Simulation summary

transition-state theory on ωB97M-V//r²SCAN+rVV10 run on Si(100)-(2×1) with H-Si-Si-H surface dimers (one H per dimer atom), bis(cyclopentadienyl)dimethylhafnium adsorbed, 1.18 nm² surface unit cell (remark: not checked against measurements) finished: 150 °C rate constant for desorption as the intact molecule, as log10(k/s⁻¹) = 10.5, 250 °C rate constant for desorption as the intact molecule, as log10(k/s⁻¹) = 11.9, 350 °C rate constant for desorption as the intact molecule, as log10(k/s⁻¹) = 12.8
r²SCAN+rVV10 run on amorphous phase of LaAlO3, reaction La-O + NH3 → La-NH2 + H-O of one molecule with one La-O bond, at one typical 2.45 Å bond of the attacked LaO6 unit, leaving-group O attached to 1 Al and 3 La, its other bonds at 99°, 112° and 121° to this one (remark: barely checked against measurements; a learned potential made the glass; other bonds change too; probably about 0.2 eV too low, to judge by coupled cluster on molecules; the search is unsure in glasses with a metal; the attacked bond doesn't fully break; a higher saddle may lie on the way) finished: ΔE‡ (relative to the separated gas molecule and glass) = 1.90 eV, barrier height from the molecule's lowest-energy configuration adjacent to the bond = 0.18 eV
hybrid DFT (HSE06) run on interstitial H in amorphous In-Zn-O with an In/Zn atomic ratio of 2/1, Δμ = 0 relative to ½H2, E_F = CBM, sample 7 with 168 atoms (remark: a learned potential made the glass; the activation energy is too high, to judge by measurements) finished: E_f + E_m (lowest formation energy, long-range migration barrier), q = +1 = -0.08 eV
PBEsol ΔSCF on r²SCAN+rVV10 geometries run on monoclinic HfO2(-111) hydroxylated to 2.3 bridged and 2.3 terminal OH groups/nm², Cl atom (in ClSi; bonded to Si, and to Hf of the surface) of reacted SiCl2 (split into ClSi (on Hf and O) and Cl (on Hf)), surface concentration Γ = 0.76 nm⁻² (remark: its lab check passed, but had no case like this; other products may be lower) finished: Cl 2p3/2 BE (vs. E_vac of the adsorbate-free surface, one-point calibration to experiment) = 204.26 eV
r²SCAN ΔSCF on r²SCAN+rVV10 geometries run on bare AlN(10-10), surface N atom (bonded to 3 Al, and to Al of the adsorbate; level with the adsorbate-free surface's top heavy atom; one of 2 alike) beside intact adsorbed AlCl3, coverage 1.08 per nm² (remark: its lab check passed, but had no case like this; at best metastable, as a reacted form is lower) finished: N 1s BE (vs. E_vac of the adsorbate-free surface, one-point calibration to experiment) = 401.30 eV, nitrogen 1s core-electron binding energy shift (ΔCEBE) from the same level in the substrate = 0.20 eV, initial-state N 1s chemical shift referenced to the substrate signal = 0.10 eV, core-hole screening contribution to the N 1s BE shift relative to the substrate signal = 0.10 eV
HSE06 on r²SCAN geometries run on amorphous In-Ga-Zn-O (In:Ga:Zn = 4:2:3), In atom (bonded to 5 O and 1 H; to 6 O without the defect; 2.05 Å from the defect) at an O vacancy holding two H (charge +2; as one H on metal and a hydroxyl; the missing O was bonded to 3 In; nearest metals In at 2.0 Å, In at 2.2 Å, In at 2.2 Å, Ga at 3.0 Å and Zn at 3.1 Å) (remark: such values missed their lab check, which had only other elements; a learned potential made the glass) finished: C_Q(¹¹⁵In) = -317 MHz
DFT (PBEsol) run on Lu2Ni2Al (Immm), r²SCAN geometry, a < b < c setting finished: resistivity–mean free path product for transport along a, constant-λ approximation = 9.05 ×10⁻¹⁶ Ω m², resistivity–mean free path product for transport along b, constant-λ approximation = 24.7 ×10⁻¹⁶ Ω m², ρλ along the c axis at constant λ = 13.3 ×10⁻¹⁶ Ω m², resistivity times electron mean free path (same λ for all states, from the directional mean of the conductivity) = 13.3 ×10⁻¹⁶ Ω m²
r²SCAN ΔSCF on r²SCAN+rVV10 geometries run on clean Rh(111) surface, C atom (in CH3AlCl; bonded to 3 H and Al) of reacted AlMe2Cl (split into CH3AlCl (on Rh) and CH3 (on Rh)), surface concentration Γ = 1.01 nm⁻² (remark: not checked against measurements; other products may be lower) finished: C 1s core-level shift with respect to C bound to 3 H and Al in gaseous dimethylaluminum chloride, after addition of the adsorbate-free surface work function = -1.68 eV, initial-state part of the C 1s shift (relative to C bonded to 3 H and Al in gaseous AlMe2Cl, after adding the adsorbate-free surface's work function) = 0.30 eV, final-state (screening) part of the C 1s shift (relative to C bonded to 3 H and Al in gaseous AlMe2Cl, after adding the adsorbate-free surface's work function) = -1.98 eV